First-principles data

formula  symmetry  case  method  result
Co2Zn2SnGe  Amm2  (1,1) superlattice  PBEsol+DMFT  largest long-lived d-shell local moment in the paramagnetic state 0.149 μB; largest instantaneous d-shell magnetic moment 1.339 μB; mass enhancement m*/m 1.294
TiTaMo4  F-43m  -  GGA-PBEsol  V/N 16.6 A^3/atom
LaPd2SbP  P4/nmm  -  r²SCAN  V/N 20.5 A^3/atom
UOTe  P4/nmm  -  HSE06  net spin moment 0.67 μ_B/atom